crystal & symmetry & system & method & result \\
\hline
AgInTe$_2$ & R-3m & Zn replacing In (Zn$_\text{In}$), 1 of 7 replaced & DFT-r2SCAN & lattice constant a 4.236 Å; lattice constant c 20.67 Å; mean distance from the doped site to its 6 nearest neighbours 2.910 Å; change in volume per atom -1.631 % \\
InTe & P63/mmc & P substituting for Te, 1 in 16 & r2SCAN+D3(BJ) & lattice constant a 4.308 Å; lattice constant c 17.64 Å; mean distance from the doped site to its 3 nearest neighbours 2.537 Å; change in volume per atom -2.386 % \\
pyrite-type PdSe$_2$ & - & Rh replacing Pd (Rh$_\text{Pd}$), 1 of 8 replaced & DFT-PBEsol & lattice constant a 6.130 Å; mean distance from the doped site to its 6 nearest neighbours 2.494 Å; change in volume per atom -1.000 % \\
Al$_4$SbPAs$_2$ & Pm & - & DFT-PBEsol & lattice constant a 7.033 Å; lattice constant b 4.060 Å; lattice constant c 7.041 Å \\